At the r2SCAN+rVV10 on r2SCAN geometries level, the recoil ejection of MoF from the surface of initially clean Mo(110) with 1.2 F atoms added per nm² (kick along the outward normal to the group MoF as a whole with ligands that it shared with its neighbours, which has 10 Mo-Mo and 2 F-Mo bonds to the surface and whose Mo lies 1.48 Å below the highest atom, 0.84 nm² cell at 0 K) (remark: the same calculation in r2SCAN missed its lab check on differences between elements' cohesive energies) shows a frozen-atom removal energy (to take neutral MoF far away with every atom frozen) of 9.09 eV.